{"formula": "hexagonal Fe12SnPbBi2", "sg": "P-6m2, no. 187", "xc": "PBE", "remark": "doubtful: it includes the strain energy of another functional's geometry", "formation energy referenced to the P-6m2 phases of Fe6SnBi and Fe6PbBi [meV atom⁻¹]": 3.146}